Simulation summary

crystal & symmetry & experiment & theory & result \\
\hline
triclinic magnesium pyrosulfate (MgS$_2$O$_7$) & #2 & - & DFT (r2SCAN) & ∂E$_g$/∂p 88.3 meV/GPa; calculated slope of E$_g$ versus the natural logarithm of volume -2.84 eV; calculated direct-gap volume deformation potential a$_V$ -2.84 eV; bulk modulus of elasticity 32.2 GPa \\
SrGaO(BO3) & Pccn & - & DFT (r2SCAN) & ∂E$_g$/∂p 33.3 meV/GPa; calculated slope of E$_g$ versus the natural logarithm of volume -2.29 eV; calculated direct-gap volume deformation potential a$_V$ -2.29 eV; bulk modulus of elasticity 68.8 GPa \\
alpha-copper(II) iodate & - & - & DFT (r2SCAN) & ∂E$_g$/∂p -49.0 meV/GPa; calculated slope of E$_g$ versus the natural logarithm of volume 1.45 eV; calculated direct-gap volume deformation potential a$_V$ 1.37 eV; volume scaling exponent of the magnetic moment 0.04; bulk modulus of elasticity 29.6 GPa \\
monoclinic PaCs$_2$Br$_2$Cl$_4$ & #12 & - & r²SCAN+rVV10 & ∂E$_g$/∂p -7.2 meV/GPa; calculated slope of E$_g$ versus the natural logarithm of volume 0.12 eV; calculated direct-gap volume deformation potential a$_V$ 0.12 eV; volume scaling exponent of the magnetic moment 0.03; bulk modulus of elasticity 16.9 GPa \\
rhombohedral iron orthosilicate (Fe$_2$SiO$_4$) & #148 & Fe2SiO4 (γ, spinel, Fd-3m): bulk modulus 193 GPa (adiabatic, ultrasonic) & r²SCAN+U & ∂E$_g$/∂p -6.4 meV/GPa; calculated slope of E$_g$ versus the natural logarithm of volume 1.29 eV; calculated direct-gap volume deformation potential a$_V$ 0.84 eV; volume scaling exponent of the magnetic moment 0.05; bulk modulus of elasticity 200 GPa \\
tetragonal K$_3$O$_3$N & #108 & - & DFT (r2SCAN) & ∂E$_g$/∂p -50.5 meV/GPa; calculated slope of E$_g$ versus the natural logarithm of volume 1.24 eV; calculated direct-gap volume deformation potential a$_V$ 1.05 eV; bulk modulus of elasticity 24.6 GPa \\
monoclinic lithium monoarsenide (LiAs) & #14 & - & DFT (r2SCAN) & ∂E$_g$/∂p -33.5 meV/GPa; calculated slope of E$_g$ versus the natural logarithm of volume 1.09 eV; calculated direct-gap volume deformation potential a$_V$ 1.03 eV; bulk modulus of elasticity 32.5 GPa \\
MnPO4 & C2/c & - & r²SCAN+U & ∂E$_g$/∂p -22.0 meV/GPa; calculated slope of E$_g$ versus the natural logarithm of volume 1.65 eV; volume scaling exponent of the magnetic moment 0.11; bulk modulus of elasticity 75.3 GPa \\
rhombohedral NbCu$_3$Se$_3$S & #160 & - & DFT (r2SCAN) & ∂E$_g$/∂p -12.9 meV/GPa; calculated slope of E$_g$ versus the natural logarithm of volume 0.51 eV; calculated direct-gap volume deformation potential a$_V$ 0.76 eV; bulk modulus of elasticity 39.7 GPa \\
KCoCrSe3 & P21/m & - & DFT (r2SCAN) & ∂E$_g$/∂p -40.4 meV/GPa; calculated slope of E$_g$ versus the natural logarithm of volume 1.15 eV; calculated direct-gap volume deformation potential a$_V$ 1.29 eV; volume scaling exponent of the magnetic moment 0.28; bulk modulus of elasticity 28.4 GPa \\
tetragonal Mg$_2$GeSe$_4$ & #121 & - & r²SCAN+rVV10 & ∂E$_g$/∂p -24.1 meV/GPa; calculated slope of E$_g$ versus the natural logarithm of volume 0.77 eV; bulk modulus of elasticity 32.0 GPa \\
orthorhombic Mg$_6$Ge$_2$Si & #71 & - & DFT (r2SCAN) & ∂E$_g$/∂p -15.8 meV/GPa; calculated slope of E$_g$ versus the natural logarithm of volume 0.90 eV; calculated direct-gap volume deformation potential a$_V$ 0.84 eV; bulk modulus of elasticity 56.6 GPa \\